## CdZnS2 (P3m1)
PBE0@PBE results
computed band gap: 3.20 eV

## Sn2SSe (Pmc2_1, orthorhombic), two-dimensional (2D) nanosheet, 2 layers thick
PBE0@PBE results
remark: doubtful
ionization energy: 5.09 eV

## MnFe2Ni9 (P-3m1, trigonal)
MACE-MPA-0 (machine-learned potential) results
volume: 11.2 Å³ per atom

## Ca2CuAl7 (Cmm2, orthorhombic), Sn_{Al} (site 5 of 5), 1-in-21 replacement
GGA-PBEsol results
density of states within about 0.4 eV of the Fermi level: 0.281 states/eV per atom

## YScIn2N4 (R3m, rhombohedral)
GGA-PBEsol results
bulk modulus: 183 GPa

## RuIrO4 (Cmmm, orthorhombic), (010) facet, 6.3 Å thick film
r2SCAN meta-GGA results
surface energy: 1.52 J/m²

## GeBiSbSe4, sheet
LAK results
remark: doubtful
ionization energy: 5.79 eV

## Sr2HfSnO6 (I4/m, tetragonal)
GGA-PBE results
remark: without LO-TO splitting
highest zone-center phonon: 769 cm⁻¹